DFT results

When the HO-Si-O-Si(O)(O)-OCH$_{3}$ dimer structure at a strain of +0.5% is calculated with GGA-PBE, the energy cost of strain and steric crowding is -0.08 eV per dimer and the ionization potential is 4.15 eV.
We ran drift-diffusion with the PBEsol/HSE06 barrier on the SiO$_{2}$(0.5 nm)/HfO$_{2}$(1.8 nm)/HfN heterostructure whose capping and oxygen planes respectively contain 1 Sr and 2 N atoms and found that its gate threshold voltage is 0.152 V.
When a (001)-oriented surface of TaO(AsO$_{4}$) in P4/n, no. 85 is calculated with r2SCAN+rVV10, the surface formation energy is 0.82 J m⁻².
We ran GGA-PBEsol on Hf$_{3}$WC$_{4}$ in Pm$\bar{3}$m, no. 221 and found that its mass density is 13.76 g/cm³ and its N(E$_{F}$) is 0.30 per eV per atom.